DFT results

r2SCAN run on alpha-alumina, interstitial H atom adjacent to Al-site Si (Hᵢ–Si_Al), charge 0 finished: Bader charge on a single Al atom at 5.6 Å from the defect centre = 2.51 e
r2SCAN run on aluminum nitride, native N interstitial adjacent to N-site S (Nᵢ–S_N), charge 0 finished: average Bader charge of 2 Al atoms 4.8 Å from the defect center = 2.40 e